First-principles data

## hydroxyl-terminated bixbyite In2O3(111) with 3.4 bridging OH groups per square nanometer, Cl atom (bonded to In of the surface) of reacted HfCl4 (split into Cl3Hf (on In and O) and Cl (on In)), areal coverage of 0.56 per square nanometer
r2SCAN+rVV10 results
remark: other products may be lower
Cl–In(surf) bond length: 2.44 Å
height above the topmost non-hydrogen atom of the adsorbate-free surface: 0.6 Å

## dimerized (100) surface of Si0.5Ge0.5 with (2×1) periodicity and one hydrogen atom adsorbed on each dimer atom, Cl atom (in Cl3In; bonded to In; one of 2 alike) of reacted InCl3 (inserted into a surface Ge-Si bond), areal coverage of 0.82 per square nanometer
r2SCAN+rVV10 results
remark: one random arrangement of the alloy; other products may be lower
length of the Cl–In bond: 2.35 Å
height above the topmost non-hydrogen atom of the adsorbate-free surface: 3.5 Å